First-principles data

With HSE06, we obtain for TbS2 [P21/c] (wavelength: 193) a refractive index at 193 nm on HSE06's bands of 2.67 and a birefringence at 193 nm on HSE06's bands of 0.151.